Calculated properties

1. calcium tungstate [No. 13]: DFT (PBEsol) (remark: doubtful: two programs disagree under PBEsol) total energy with respect to the I41/a structure 4.27 meV atom⁻¹